Computed values

compound	symmetry	observed	method	remark	enthalpy of formation [eV/atom]
HfZrN	Pm	-	DFT-PBEsol	-	-1.41
rhombohedral Al<sub>2</sub>In<sub>3</sub>NP<sub>4</sub>	R3m, rhombohedral	-	DFT-PBEsol	-	-0.22
orthorhombic Sc<sub>4</sub>YN<sub>5</sub>	Immm, orthorhombic	-	r2SCAN+rVV10	doubtful: it includes the strain energy of another functional's geometry	-2.21
4H-SiC	-	formation enthalpy = -66.6 kJ/mol, or -0.345 eV/atom (4H)	SevenNet-l3i5+D3(BJ) (machine-learned potential)	-	-0.31
tetragonal WO<sub>2</sub>Se	P4/mmm, tetragonal	-	SCAN	doubtful: it includes the strain energy of another functional's geometry	-1.40
orthorhombic SnO	Cmce, orthorhombic	SnO (P4/nmm): formation enthalpy = -280.7 kJ/mol, or -1.455 eV/atom (298 K)	SevenNet-0 (machine-learned potential)	doubtful: it includes the strain energy of another functional's geometry	-1.20
rhombohedral BiSbSTe<sub>2</sub>	R3m, rhombohedral	-	PBE+D3(BJ)	-	-0.22
orthorhombic ScB<sub>3</sub>N<sub>4</sub>	Imm2, orthorhombic	-	PBE+D3(BJ)	-	-0.45
rhombohedral HfCdO<sub>3</sub>	R3c, rhombohedral	-	DFT-PBEsol	doubtful	-2.53
orthorhombic Ga<sub>2</sub>In<sub>2</sub>SeTe<sub>3</sub>	Pmm2, orthorhombic	-	MACE-MPA-0 (machine-learned potential)	-	-0.31
TiNbN2	P4/mmm	-	DFT-PBEsol	-	-1.58
trigonal MoNbSe<sub>2</sub>Te<sub>2</sub>	P3m1, trigonal	-	rev-vdW-DF2	-	-0.53